Simulation summary

- Pd7Tl (I4/mmm): PET-OMAD-S (machine-learned potential) ΔE_f -0.10 eV/atom
- WPtHg (P4/nmm): GGA-PBEsol ΔE_f -0.08 eV/atom
- Cs3BrI2 (P-3m1): BLYP ΔE_f -1.99 eV/atom
- ordered Bi2Te0.75S2.25 (Pm): HSE06+D3(BJ) ΔE_f -0.43 eV/atom
- HfPd2Au (I4/mmm): rVV10 ΔE_f -0.72 eV/atom
- Pd5PtCu2 (I4/mmm): r²SCAN ΔE_f -0.08 eV/atom
- MgGa2Se2Te2 (C2): MACE-MPA-0 (machine-learned potential) ΔE_f -0.65 eV/atom
- BeCd3HgTe5 (P1): r²SCAN ΔE_f -0.46 eV/atom
- Cu3NbSe3Te (R3m): GGA-PBEsol ΔE_f -0.43 eV/atom
- Na2InGaTe4 (I-42m): PET-OMat-S (machine-learned potential) ΔE_f -0.56 eV/atom
- In3Ga3SSe5 (Cm): rVV10 ΔE_f -0.53 eV/atom
- Nb2CN (Pmmn): r²SCAN ΔE_f -0.93 eV/atom
- Fr2CsI3Cl6 (C2/m): PET-MAD-S 1.6 (machine-learned potential) ΔE_f -1.41 eV/atom
- TaWRu4 (Cmmm): HSE ΔE_f -0.01 eV/atom
- Na4Ag2Br3Cl3 (Amm2): PET-OMat-S+D3(BJ) (machine-learned potential) ΔE_f -1.47 eV/atom
- GaB2As2Sb (Imm2): PET-OMAD-S (machine-learned potential) ΔE_f 0.13 eV/atom
- Fr3Cs3H2F4 (C2/m): GGA-PBEsol ΔE_f -1.79 eV/atom
- ordered Ga0.5Al0.5P (R3m): RPA@r²SCAN ΔE_f -0.67 eV/atom
- InSb (I4/m): r²SCAN ΔE_f 0.03 eV/atom; vs lab value: InSb (F-43m): formation enthalpy = -7.44 kcal/mol (298 K)
- Nb3TiMo4 (P4/mmm): MACE-MPA-0 (machine-learned potential) ΔE_f -0.11 eV/atom
- RbInSe (Cmcm): GGA-PBEsol ΔE_f -0.77 eV/atom
- MgP4 (P21/c): PBEsol+D3 ΔE_f -0.33 eV/atom
- SnHg2ZnTe4 (P-4m2): PET-OMat-S (machine-learned potential) ΔE_f -0.19 eV/atom
- Sc2S3 (Fddd): PET-MAD-S 1.6 (machine-learned potential) ΔE_f -2.24 eV/atom; vs lab value: formation enthalpy = -1171.5 kJ/mol, or -2.4284 eV/atom (298 K)